Simulation summary

## tetragonal RuTa, +1.5% strain along the [001] axis, no transverse cell relaxation
HSE06 hybrid DFT results
density of states within about 0.2 eV of the Fermi level: 0.628 states/eV per atom
mean Fermi velocity: 7.369 10⁵ m/s

## Ca2Ni4AgBi3 in P-4m2
PET-OMat-S (machine-learned potential) results
volume: 21.1 Å³/atom

## Cu2HgSnS4 in I-42m, -3% biaxial strain in the (001) plane, other dimensions held
r2SCAN meta-GGA results
energy relative to the unstrained cell: 20.66 meV/atom
mean in-plane stress, positive in tension: -5.322 GPa

## Hf4CuAl in P4/mmm
AM05 results
density of states within about 0.2 eV of the Fermi level: 0.780 states/eV per atom

## Mg4IrPtAl2 in P-6m2, +1% biaxial strain in the (0001) plane
r2SCAN meta-GGA results
strain normal to the (0001) plane: -0.866 %

## Co5Pd3 in Pmm2
EAM (force field) results
bulk modulus: 179 GPa

## CuPt5 in P4/mmm, no. 123
r2SCAN meta-GGA results
volume: 14.7 Å³/atom

## V2O in P-3m1, no. 164
vdW-DF-cx results
density of states within about 0.2 eV of the Fermi level: 0.696 states/eV per atom
mean Fermi velocity: 2.448 10⁵ m/s

## PbRb2Br2I2 in I4/mmm, no. 139
LDA (VWN) results
electron effective mass: 0.25 m_e

## LiAgSc2Se4 in I-4
TASK results
electron effective mass: 1.40 m_e

## HgCd5S3Te3 in Cm, no. 8, (001)-plane biaxial strain: -0.8%
HSE06 hybrid DFT results
lattice constant a: 16.17 Å
lattice constant b: 4.378 Å
lattice constant c: 10.56 Å
density: 5.726 g/cm³
mean distance to the nearest neighbour: 2.626 Å
shortest distance from Hg to its first shell of neighbours: 2.605 Å

## Pd2Ag6Ru in Immm, no. 71
GGA-PBEsol results
volume: 15.8 Å³/atom

## Au5PtCoFe in Pmm2, no. 25
PET-OMat-S (machine-learned potential) results
remark: without LO-TO splitting
highest zone-center phonon: 179 cm-1

## bismuth selenide in P2_1/m, no. 11
r2SCAN meta-GGA results
calculated band gap: 1.23 eV
expt.: Bi2Se3 (phase not stated): band gap = 0.3 eV (approximate value)

## NiNbSi in Imma, no. 74
SevenNet-0 (machine-learned potential) results
formation energy: -0.63 eV/atom

## Pt3ZnPbSb in P1
HSE06 hybrid DFT results
calculated band gap: 0.00 eV